GGA-PBEsol predicts that amorphous solid TaN (quenched from the melt) (remark: a learned potential made the glass) has a density of states at the Fermi level of 0.34 states/(eV atom) and an energy above the P-6m2 crystal of 0.494 eV/atom. optB88-vdW//rev-vdW-DF2 predicts that the overall reaction TiCl4(g) + 3 SiH2Cl2(g) = TiSi(s) + 2 SiCl2(g) + 6 HCl(g) (remark: this method missed its lab check, putting depositions too far uphill) has an electronic reaction energy of 7.91 eV, a reaction free energy with each gas at 1 bar (200 °C) of 5.18 eV, a reaction free energy with each gas at 1 bar (300 °C) of 4.65 eV and a reaction free energy with each gas at 1 bar (400 °C) of 4.12 eV. LAK + defect scattering theory predicts that off-center F on Mo's site in Mo3Si (space group Pm-3n) (remark: not checked against measurements) has a residual resistivity in the dilute limit of 22.1 μΩ cm per at.%. B3LYP-D4/C-PCM gives the fourth transition state in the aqueous cleavage of the Si-O bond of Si(OH)3-OGe(OH)3 (a cluster model of SiGe's oxide) by water (helped by H3PO4) (3 further explicit waters, etchant at 1 mol/L, associative path; at this point: Si-O breaks) a Si-O distance (bond to the leaving group) of 2.218 Å and a magnitude of the imaginary frequency of 120 cm-1. RPBE//rev-vdW-DF2 predicts that CH3O(a) → CH3(a) + O(a) on the Ru(10-11) facet has an activation barrier from the adsorbed reactant of 1.33 eV. rev-vdW-DF2//r2SCAN+rVV10 gives the reaction O-H* + B2H6 → O-BH2* + BH3* + H2 (with further changes of bonds) on amorphous Si2N2O functionalized with NH2 at 1.7/nm², OH at 3.4/nm² and NH at 3.4/nm² (1.18 nm² periodic slab model) (remark: r2SCAN+rVV10 missed its lab check on barriers; a lower path may exist; its edge-sharing tetrahedra may be unusually reactive; one patch of a glass that a learned potential made; other bonds change too; the slab has a lower form) an activation barrier (from the adsorbed state) of 0.79 eV and a transition-state energy (relative to the separated reactants) of 0.45 eV. ωB97M-V//ωB97X-D3(BJ) predicts that the gas-phase electron-impact dissociative ionization FeOBr + e⁻ → Br⁺ + FeO + 2e⁻ (remark: not checked against measurements) has a thermochemical threshold energy at 0 K of 15.01 eV. r²SCAN gives an O atom (bonded to 3 In; 3.55 Å from the defect) at interstitial H (charge -1; as H on metal; nearest metals In at 1.7 Å, Zn at 2.4 Å, Zn at 2.4 Å, Zn at 2.5 Å and In at 2.8 Å) in a-In–Ga–Zn–O with cation ratio In:Ga:Zn = 3:1:2 (remark: such values missed their lab check; a learned potential made the glass; usually not the lowest form at this charge) a quadrupole coupling C_Q of ¹⁷O of 6.31 MHz and a field-gradient asymmetry η of 0.44. rev-vdW-DF2 predicts that NH2 adsorbed on Al/Co-terminated CoAl(110) has a shortest bond from adsorbate N to surface Al of 1.94 Å, a shortest bond from adsorbate N to surface Co of 2.00 Å and a N-H bond length within the adsorbate of 1.02 Å. r2SCAN+rVV10 predicts that Hf0.5Zr0.5O2 (monoclinic, P21/c) (epitaxially strained to the (111) plane of the polar phase at +1% biaxial strain, in its own lowest-energy orientation, single Hf16Zr16O64 SQS) (remark: not checked against measurements) has a shortest edge of the pseudocubic cell of 4.932 Å, a middle edge of the pseudocubic cell of 5.082 Å and a longest edge of the pseudocubic cell of 5.299 Å. r2SCAN ΔSCF on r2SCAN+rVV10 geometries predicts that a surface Si atom (bonded to 2 Co and Si, and to F and C of the adsorbate; 0.3 Å above the adsorbate-free surface's top heavy atom) beside reacted CF (split into C (on Si) and F (on Si)) on bare CoSi2(111), ending in a Si-Co-Si trilayer (coverage 0.91 per nm²) (remark: its lab check passed, but had no case like this; other products may be lower) has a core-level Si 2p3/2 binding energy (from the Fermi level, calibrated to one measured line) of 100.04 eV, a core-level Si 2p3/2 binding-energy shift (relative to the substrate's own line) of 0.65 eV, an initial-state part of the Si 2p3/2 shift (relative to the substrate's own line) of 0.42 eV and a final-state (screening) part of the Si 2p3/2 shift (relative to the substrate's own line) of 0.23 eV. HSE gives a Hg-on-Al substitution in corundum (Al2O3) (global-minimum configuration found for each charge state) (remark: the supercell may bias an open shell's anisotropy; not checked against measurements) a transition level above the valence band top at a hydrostatic volume change of -1.5% (+1/0) of 1.618 eV, a transition level above the valence band top at a hydrostatic volume change of +1.5% (+1/0) of 1.575 eV, a transition level above the valence band top at -2% biaxial strain in the (001) plane (+1/0) of 1.630 eV, a transition level above the valence band top at +2% biaxial strain in the (001) plane (+1/0) of 1.363 eV, a transition level above the valence band top at -1% strain under uniaxial stress along [100] in the most favourable orientation (+1/0) of 1.571 eV and a transition level above the valence band top at +1% strain under uniaxial stress along [100] in the most favourable orientation (+1/0) of 1.522 eV. PBE0-D3(BJ)//ωB97X-D3(BJ) predicts that gaseous MoCl3Br2⁻ (triplet, anion of: dibromotrichloromolybdenum) (remark: the singlet is spin-contaminated, so the true gap is probably about twice this) has an electronic energy of the singlet relative to the triplet of 0.47 eV. r²SCAN predicts that a Si dangling bond (backed by two Ge and one O) with added SH near the interface of HfO2/SiO2 on Si0.75Ge0.25(001) strained to Si (in Si0.75Ge0.25, 0.4 Å from interface 4 (lower (001) face of Si0.75Ge0.25, against SiO2)) (remark: one site in one model; the site was built around H, so may be tight; a lower structure may be missing; not checked against measurements) has a passivation reaction energy (negative if exothermic) exchanging atoms with orthorhombic S8 and H2 molecules (Fermi level at mid-gap of Si0.75Ge0.25) of -2.16 eV and a passivation reaction energy (negative if exothermic) from H2S, releasing 1/2 H2 (Fermi level at mid-gap of Si0.75Ge0.25) of -1.87 eV. ωB97M-V//ωB97X-D3(BJ) gives the gas-phase dissociation Ta(NtBu)(NMe2)⁺ → Ta(NMe2) + NtBu⁺ (rearranged) (remark: not checked against measurements) a dissociation energy at 0 K of 5.65 eV. r²SCAN predicts that the (101)[010] symmetric tilt grain boundary in C11b WSi2 (remark: not checked against measurements; the cut leaves faces that lie above the crystal's plain ones) has a work of separation of 4.71 J/m².